Simulation summary

uncoated Cu$_{2}$O(111) substrate, ordered monolayer of the carboxylic acid C8H8O2 (R-COOH → RCOO* + H*, R = benzyl, H* on a surface anion), molecular coverage 3.23 nm⁻², 1 per periodic cell by rev-vdW-DF2 (remark: this kind of calculation missed its lab check; a non-stoichiometric surface may be more stable; protons moved, so the layer isn't quite the equation's product; includes a rearrangement of the surface) -> z$_{max}$(molecules) − z$_{max}$(uncoated surface), excluding H atoms 6.4 Å